| formula | space group | theory | calculated band gap [eV] | measured |
|---|---|---|---|---|
| Au$_{2}$HgP$_{2}$ | Cmcm | hybrid DFT (HSE06) | 0.00 | - |
| ZnAu2Cl4 | P42/nnm | r²SCAN+rVV10 | 2.37 | - |
| Ba$_{2}$ZnBr$_{6}$ | Fm$\bar{3}$m | DFT (r2SCAN) | 3.65 | - |
| CaLaNi2N2 | P-4m2 | DFT (r2SCAN) | 0.00 | - |
| tetragonal WSi$_{2}$ | I4/mmm | r²SCAN+rVV10 | 0.00 | WSi2 (hexagonal, P6222): band gap 0.4 eV (film, from temperature dependence of resistivity, resistivity versus temperature) |
| SrYCuAs$_{2}$ | R3m | DFT (r2SCAN) | 0.00 | - |
| Sr$_{5}$Mg$_{6}$Hg$_{4}$P$_{10}$ | C2/m | DD-r²SCANH with spin-orbit coupling | 1.53 | - |
| SrB$_{2}$S$_{4}$ | Cc | DFT (r2SCAN) | 2.67 | - |
| Cs2AgCl | P4/mmm | hybrid DFT (HSE06) | 0.95 | - |
| Ra$_{2}$ZnN$_{2}$ | I4/mmm | hybrid DFT (HSE06) | 1.06 | - |
| InS$_{3}$ | C2 | hybrid DFT (HSE06) | 1.89 | - |
| CsICl$_{2}$ | R$\bar{3}$m | HSE06+D3 | 3.40 | - |
| Ba2HfPoO6 | R-3 | DD-r²SCANH with spin-orbit coupling | 3.49 | - |
| LaAgGa | I4$_{1}$md | DFT (r2SCAN) | 0.00 | - |
| Na$_{2}$Ni$_{3}$S$_{4}$ | Fmmm | hybrid DFT (HSE06) | 1.70 | - |
| Li$_{4}$InI$_{5}$ | I4/m | hybrid DFT (HSE06) | 2.59 | - |